crystal & space group & functional & result \\
\hline
Ti2Ni2GeSb & I-42d & DFT-r2SCAN & reflectance at 450 nm 53 %; reflectance at 550 nm 50 %; reflectance at 633 nm 49 %; reflectance at 650 nm 48 % \\
La-Fe-Al compound La$_2$FeAl & Cm, no. 8 & DFT-r2SCAN & stiffness coefficient c$_{46}$ 2.8 GPa \\
Hf-Rh-In compound HfRh$_6$In$_5$ & Cmmm, no. 65 & DFT-r2SCAN & real part of the dielectric constant at a wavelength of 633 nm 5.3; imaginary relative permittivity (2nk) at 633 nm 18 \\
Ag$_2$TlAsO$_4$ & I$\bar{4}$2m, no. 121 & DFT-r2SCAN & ab-plane effective electron mass 0.61 mₑ; c-axis electron effective mass 0.57 mₑ \\
Sr2CrPuO6 & P-1 & r2SCAN+U & Cr NQCC (absolute value) 1.38 MHz; maximum chromium nuclear quadrupole resonance (NQR) frequency 0.726 MHz \\
barium copper uranium oxide Ba$_2$CuUO$_6$ & I4/mmm, no. 139 & DFT-r2SCAN & theoretical density 7.51 g/cm^3 \\
calcium manganese molybdenum oxide CaMnMo$_2$O$_8$ & I$\bar{4}$m2, no. 119 & r2SCAN+U & average spin moment m$_s$ per Mn site including the moments it induces 5 μB \\
C$_2$H$_4$F$_2$O$_6$Pb$_2$S$_2$ & C2/c, no. 15 & r2SCAN+rVV10 & S NQCC (absolute value) 4.38 MHz; maximum sulfur nuclear quadrupole resonance (NQR) frequency 2.20 MHz; principal EFG component V$_{zz}$ at the F site -1.33 ×10²¹ V/m²; η$_Q$(F) 0.78 \\